Computed values

Cd1 H12 O9 Te1 [No. 146] was studied in r²SCAN (remark: doubtful), where its effective mass of electrons equals 1.43 m₀.
Within rVV10, Nb2CSe2 [R-3m] (started as C2/m) is found to have a mean density of states in a window of roughly ±0.2 eV centred on EF of 0.234 states/eV per atom and an energy difference ΔE with respect to the P-3m1 phase of 2.83 meV per atom.
Within OFR2, La3 Pd4 Zn4 [No. 71] is found to have a formation enthalpy of -0.7 eV atom⁻¹.
As1 Au1 Cs3 Rb2 Sb1 [No. 160] was studied in MS0, where its cell volume per atom equals 42 Å³/atom.